Computed values

F on O's site in amorphous In-Ga oxide (In:Ga = 1:5), at an O site originally bonded to Ga at 1.85 Å, Ga at 1.90 Å, Ga at 1.91 Å by DD-PBE0 (remark: a learned potential made the glass; not checked against measurements; one site in one model) -> Fermi level, counted upwards from the conduction band minimum, at which the ion takes two electrons and parts into a neutral O vacancy and a distant ion (charge +1) -0.22 eV
O-site Cl dopant in a-Ga2O3, at an O site originally bonded to Ga at 1.81 Å, Ga at 1.89 Å, Ga at 1.90 Å by DD-PBE0 (remark: a learned potential made the glass; not checked against measurements; one site in one model; includes a lasting rearrangement of the glass) -> Fermi level, counted upwards from the conduction band minimum, at which the ion takes two electrons and parts into a neutral O vacancy and a distant ion (charge +1) -0.83 eV
F on O's site in amorphous In-Ga-Zn oxide (In:Ga:Zn = 1:3:2), at an O site originally bonded to Ga at 1.84 Å, Ga at 1.85 Å, Zn at 1.99 Å by HSE06 (relaxed in HSE06) (remark: a learned potential made the glass; not checked against measurements; one site in one model; it settled at another place or with other bonds) -> Fermi level, counted upwards from the conduction band minimum, at which the ion takes two electrons and parts into a neutral O vacancy and a distant ion (charge +1) 0.29 eV
low-density amorphous InGaZnO4 (4.75 g/cm³) with one O atom replaced by F, at an O site originally bonded to Ga at 1.86 Å, Ga at 1.89 Å, In at 2.23 Å by HISS (remark: a learned potential made the glass; not checked against measurements; one site in one model) -> Fermi level, counted upwards from the conduction band minimum, at which the ion takes two electrons and parts into a neutral O vacancy and a distant ion (charge +1) 0.18 eV
one F atom replacing one O atom in amorphous In-Zn oxide (In:Zn atomic ratio 1:2), at an O site originally bonded to Zn at 1.88 Å, Zn at 1.92 Å, Zn at 1.94 Å, Zn at 2.12 Å by DD-PBE0 (remark: a learned potential made the glass; not checked against measurements; one site in one model) -> Fermi level, counted upwards from the conduction band minimum, at which the ion takes two electrons and parts into a neutral O vacancy and a distant ion (charge +1) 0.40 eV
one F atom replacing one O atom in amorphous Ga-Zn oxide (Ga:Zn atomic ratio 1:5), at an O site originally bonded to Ga at 1.80 Å, Zn at 1.89 Å, Zn at 1.98 Å by HSE06 (relaxed in HSE06) (remark: a learned potential made the glass; not checked against measurements; one site in one model) -> Fermi level, counted upwards from the conduction band minimum, at which the ion takes two electrons and parts into a neutral O vacancy and a distant ion (charge +1) 0.34 eV
F on O's site in amorphous Ga-Zn oxide (Ga:Zn = 5:1), at an O site originally bonded to Ga at 1.81 Å, Ga at 1.92 Å, Zn at 2.02 Å by HISS (remark: a learned potential made the glass; not checked against measurements; one site in one model) -> Fermi level, counted upwards from the conduction band minimum, at which the ion takes two electrons and parts into a neutral O vacancy and a distant ion (charge +1) -0.27 eV
F_O in amorphous In-Ga-Zn-O (In:Ga:Zn = 4:2:3), at an O site originally bonded to Ga at 1.82 Å, Zn at 1.97 Å, Zn at 2.02 Å, In at 2.26 Å by DD-PBE0 (remark: a learned potential made the glass; not checked against measurements; one site in one model) -> Fermi level, counted upwards from the conduction band minimum, at which the ion takes two electrons and parts into a neutral O vacancy and a distant ion (charge +1) 0.19 eV
F_O in amorphous In-Ga-Zn-O (In:Ga:Zn = 2:1:3), at an O site originally bonded to Ga at 1.78 Å, Zn at 1.88 Å, Zn at 1.97 Å by DD-PBE0 (remark: a learned potential made the glass; not checked against measurements; one site in one model) -> Fermi level, counted upwards from the conduction band minimum, at which the ion takes two electrons and parts into a neutral O vacancy and a distant ion (charge +1) 0.30 eV
F on O's site in amorphous In-Ga oxide (In:Ga = 1:2), at an O site originally bonded to Ga at 1.90 Å, Ga at 1.90 Å, Ga at 1.97 Å, In at 2.54 Å by r2SCAN (remark: a learned potential made the glass; not checked against measurements; one site in one model) -> Fermi level, counted upwards from the conduction band minimum, at which the ion takes two electrons and parts into a neutral O vacancy and a distant ion (charge +1) 0.68 eV
one F atom replacing one O atom in amorphous In-Ga oxide (In:Ga atomic ratio 1:1), at an O site originally bonded to Ga at 1.82 Å, In at 2.03 Å, Ga at 2.11 Å by HISS (remark: a learned potential made the glass; not checked against measurements; one site in one model) -> Fermi level, counted upwards from the conduction band minimum, at which the ion takes two electrons and parts into a neutral O vacancy and a distant ion (charge +1) 0.17 eV
Cl on O's site in amorphous In-Zn oxide (In:Zn = 2:1), mean over sites by HSE06 (remark: a learned potential made the glass; not checked against measurements; the sites that gave a value needn't be typical; some of the neutral vacancies are shallow in r2SCAN, and may ionise in a larger cell) -> Fermi level, counted upwards from the conduction band minimum, at which the ion takes two electrons and parts into a neutral O vacancy and a distant ion (charge +1) 0.85 eV
F on O's site in amorphous In-Ga-Zn oxide (In:Ga:Zn = 5:1:6), at an O site originally bonded to Ga at 1.90 Å, Zn at 1.97 Å, In at 2.11 Å, Zn at 2.12 Å by HSE06 (relaxed in HSE06) (remark: a learned potential made the glass; not checked against measurements; one site in one model) -> Fermi level, counted upwards from the conduction band minimum, at which the ion takes two electrons and parts into a neutral O vacancy and a distant ion (charge +1) 0.76 eV
F_O in amorphous In-Ga-Zn-O (In:Ga:Zn = 1:3:6), mean over sites by HISS (remark: a learned potential made the glass; not checked against measurements; some of the neutral vacancies are shallow in r2SCAN, and may ionise in a larger cell) -> Fermi level, counted upwards from the conduction band minimum, at which the ion takes two electrons and parts into a neutral O vacancy and a distant ion (charge +1) 0.02 eV
F_O in amorphous In-Ga-Zn-O (In:Ga:Zn = 5:1:3), at an O site originally bonded to Ga at 1.92 Å, Zn at 2.14 Å, In at 2.26 Å, In at 2.28 Å by HISS (remark: a learned potential made the glass; not checked against measurements; one site in one model) -> Fermi level, counted upwards from the conduction band minimum, at which the ion takes two electrons and parts into a neutral O vacancy and a distant ion (charge +1) 0.75 eV
one F atom replacing one O atom in amorphous In-Ga oxide (In:Ga atomic ratio 3:1), at an O site originally bonded to In at 2.13 Å, In at 2.21 Å, In at 2.31 Å, In at 2.64 Å by HSE06 (remark: a learned potential made the glass; not checked against measurements; one site in one model) -> Fermi level, counted upwards from the conduction band minimum, at which the ion takes two electrons and parts into a neutral O vacancy and a distant ion (charge +1) 1.45 eV